Q: What does DFT-HSE06 give for the (100) surface of Pt2Pd2Ni5 (space group C2/m) (20.8 Å film)?
A: The computed band gap Eg is 0.0 eV.

Task: estimate the SCAN result for Sc6IrTe2 (space group No. 189).
Answer: computed band gap Eg 0.0 eV

Q: What does HSE12s give for the (0001) face of La2Pd6B (space group No. 164) (15.9 Å thick)?
A: The computed band gap Eg is 0.0 eV.

Task: estimate the DFT-HSE06 result for the (100) surface of CsAlTe2 (space group I4/mcm) (13.4 Å film).
Answer: computed band gap Eg 3.0 eV

Q: What does DFT-PBEsol give for La2AgCu (space group No. 31)?
A: The computed band gap Eg is 0.0 eV.

Q: What does DFT-HSE06 give for the (11-20) face of LiSnBr3 (space group No. 161) (10.8 Å thick)?
A: The computed band gap Eg is 3.4 eV.

Q: What does DFT-HSE06 give for CuAg3Cd2Si2S4Te4 (space group No. 5)?
A: The computed band gap Eg is 1.0 eV.

Task: estimate the DFT-HSE06 result for Cd2Zn3Se2Te3 (space group Cm).
Answer: computed band gap Eg 1.7 eV

Q: What does r²SCAN+D3(BJ) give for an ultrathin sheet of WMo2S3Te3 (space group No. 8) (1 layer thick)?
A: The computed band gap Eg is 1.2 eV.

Task: estimate the DFT-HSE06 result for Fr2TlAlF6 (space group No. 225).
Answer: computed band gap Eg 6.8 eV

Task: estimate the r²SCAN+SOC result for CaAu2AgAl2 (space group No. 164).
Answer: computed band gap Eg 0.0 eV

Task: estimate the WC result for Ba2HgAs2 (space group No. 36) (remark: doubtful: the gap is so narrow that the bands may be crossed or inverted).
Answer: computed band gap Eg 0.0 eV

Q: What does DFT-r2SCAN give for the (10-10) face of Nb3CN2 (space group No. 189) (8.9 Å thick)?
A: The computed band gap Eg is 0.0 eV.

Task: estimate the DFT-HSE06 result for the (010) face of Ca6SeTe5 (space group No. 12) (19.8 Å thick).
Answer: computed band gap Eg 2.1 eV

Task: estimate the DFT (LDA) result for the (001) surface of Ti4SnTe8 (space group F-43m) (16.9 Å film).
Answer: computed band gap Eg 0.0 eV

Task: estimate the DFT-HSE06 result for the (110) face of TiNbVIr (space group No. 216) (6.5 Å thick).
Answer: computed band gap Eg 0.0 eV

Q: What does DFT-r2SCAN give for the (110) face of SrLa4Ag5 (space group No. 123) (8.0 Å thick)?
A: The computed band gap Eg is 0.0 eV.

Task: estimate the r²SCAN+rVV10 result for the (0001) face of IrAl3 (space group No. 194) (15.5 Å thick).
Answer: computed band gap Eg 0.0 eV

Q: What does DFT-HSE06 give for a (100)-oriented slab of EuTiO3Cl (t ≈ 9 Å, outermost O atoms replaced with Se)?
A: The computed band gap Eg is 0.7 eV.

Task: estimate the DFT-HSE06 result for the (110) face of TiGeO4 (space group No. 12) (3.5 Å thick).
Answer: computed band gap Eg 4.8 eV

Task: estimate the DFT-HSE06 result for CsRb4CuSb2 (space group R-3m).
Answer: computed band gap Eg 1.3 eV

Task: estimate the DFT-r2SCAN result for the (10-10) face of B8 AlP (9.3 Å thick).
Answer: computed band gap Eg 0.0 eV
Measurements on bulk AlP (zincblende, F-43m) find a band gap of 2.43 eV (300 K, indirect).

Task: estimate the DFT-r2SCAN result for the (010) face of La3Co2Ge4 (space group No. 12) (8.3 Å thick).
Answer: computed band gap Eg 0.0 eV

Task: estimate the TASK result for a sheet of Li2PdBr6 (space group P-31m) (1 layer).
Answer: computed band gap Eg 1.8 eV

Q: What does PBEsol+D3(BJ) give for Cs2CaSe2 (space group No. 72)?
A: The computed band gap Eg is 2.1 eV.

Task: estimate the DFT-HSE06 result for V2Mo3Cr4 (space group No. 164).
Answer: computed band gap Eg 0.0 eV

Q: What does HSEsol give for the (10-10) face of AuBi (space group No. 194) (4.0 Å thick)?
A: The computed band gap Eg is 0.0 eV.

Task: estimate the DFT-HSE06 result for Ti4V2PdAu (space group No. 6).
Answer: computed band gap Eg 0.0 eV

Task: estimate the DFT (LDA) result for the (110) face of HfZr4Ag (space group No. 123) (8.8 Å thick).
Answer: computed band gap Eg 0.0 eV

Q: What does DFT-r2SCAN give for Rh2SnPb3 (space group No. 42)?
A: The computed band gap Eg is 0.0 eV.

Task: estimate the B1WC result for CsAsF4 (space group No. 5).
Answer: computed band gap Eg 6.2 eV

Q: What does r²SCAN+D3(BJ) give for VMo2 (space group Cmcm)?
A: The computed band gap Eg is 0.0 eV.